Simulation summary

Calculations on Ca2As3PN8 [P1, triclinic] with BEEF-vdW yield a ΔH_mix relative to CaP2N4 (Cc) and CaAs2N4 (Cc) of 13.85 meV/atom.